First-principles data

According to DFT-HSE06, a Rh_Mg center in ordered Mg0.5Zn0.5O in No. 26 (ordered phase of the alloy) has a nearest-neighbour Rh–O distance, charge state +3 of 1.82 Å, a Δr(Rh) from the lattice site, q = +3 of 0.35 Å, a nearest-neighbour Rh–O distance, charge state +2 of 1.90 Å, a Δr(Rh) from the lattice site, q = +2 of 0.40 Å, a nearest-neighbour Rh–O distance, charge state +1 of 1.99 Å and a Δr(Rh) from the lattice site, q = +1 of 0.28 Å.